Computed values

H/Si(100)-(2×1) with H-Si-Si-H dimers, etch step (*Si)2(*SiH)Si• + HCl(g) → (*Si)2(*SiH)SiCl + H(g) (the dangling bond taking Cl from HCl), cell area 1.18 nm² by r2SCAN+rVV10 → change in surface-normal dipole per cell at the TS vs. the pre-reaction surface (outward positive) -0.14 e Å, Hirshfeld charge on the reacting Si atom at the transition state 0.08 e, Hirshfeld charge on the reacting Cl atom at the transition state -0.09 e, Hirshfeld charge on the reacting H atom at the transition state -0.01 e, outward surface dipole change per cell from before to after the step, with any gas-phase product removed -0.12 e Å